Simulation summary

HSE12 gives Cd3Nd (space group Fm-3m) (remark: not the ground state; doubtful: the run may have ended in a false, metastable or unconverged electronic or spin state) a DOS within ~0.4 eV of EF of 0.938 states/eV per atom, a spin polarization P close to the Fermi level of 56.83 % and a largest on-site spin moment of 3.771 μ_B.
r²SCAN predicts that CuAu3Ag8 (space group C2/m, #12) has a DOS within ~0.4 eV of EF of 0.246 states/eV per atom and a highest zone-center phonon frequency of the computed cell of 171.1 cm⁻¹.
optPBE-vdW predicts that Rh3Pd3Zn3InGa2 (space group Cmm2, #35) has a DOS within ~0.4 eV of EF of 0.370 states/eV per atom and a RhPdZnGa–RhPdZnIn mixing energy (P4mm endmembers as reference) of 16.13 meV/atom.
PBEsol gives Nb6RhAu (space group Pm-3, #200) a DOS within ~0.4 eV of EF of 1.007 states/eV per atom, a Voigt–Reuss–Hill shear modulus of 86.61 GPa, an isotropic Young's modulus in the Voigt–Reuss–Hill (VRH) scheme of 228.6 GPa, a highest zone-center phonon frequency of the computed cell of 280.8 cm⁻¹, a Nb3Rh–Nb3Au mixing energy (Pm-3n endmembers as reference) of -1.813 meV/atom and a Poisson's ratio (Voigt–Reuss–Hill average) of 0.320.